First-principles data

TaZrHfO6 [#107]
functional: r2SCAN meta-GGA
mean density of states in a window of roughly ±0.2 eV centred on E_F: 0.541 states/eV per atom

Sc4BiSe3 [Pmmm], -1.2% uniaxial strain along [010]
functional: HLE17
mean density of states in a window of roughly ±0.2 eV centred on E_F: 0.700 states/eV per atom

SnNi5 [#65], +2% biaxial strain parallel to (001)
functional: DFT-LDA
mean density of states in a window of roughly ±0.2 eV centred on E_F: 1.500 states/eV per atom

InPd [#12]
functional: DFT (PBEsol)
mean density of states in a window of roughly ±0.2 eV centred on E_F: 0.363 states/eV per atom
G_VRH: 46.00 GPa
polycrystalline Young's modulus (Hill): 122.9 GPa
energy per atom referenced to the CsCl-type structure: 3.20 meV atom⁻¹
ν_VRH: 0.336
longitudinal acoustic velocity (polycrystalline average): 4.302 km s⁻¹

WCo2 [Fd-3m], no spin
functional: r2SCAN meta-GGA
mean density of states in a window of roughly ±0.2 eV centred on E_F: 1.528 states/eV per atom

Os2LuGe2 [#139]
functional: r2SCAN meta-GGA
mean density of states in a window of roughly ±0.2 eV centred on E_F: 0.585 states/eV per atom
G_VRH: 65.10 GPa
polycrystalline Young's modulus (Hill): 173.2 GPa
c11: 250.2 GPa
c12: 119.0 GPa
c13: 133.1 GPa

CuCo3Ta2 [#166]
functional: LAK
mean density of states in a window of roughly ±0.2 eV centred on E_F: 0.708 states/eV per atom

BaAs [#194]
functional: vdW-DF-C09
mean density of states in a window of roughly ±0.2 eV centred on E_F: 0.867 states/eV per atom
mean magnitude of the group velocity on the Fermi surface: 2.811 10⁵ m/s
G_VRH: 18.27 GPa
polycrystalline Young's modulus (Hill): 47.61 GPa
c11: 66.88 GPa
c12: 42.73 GPa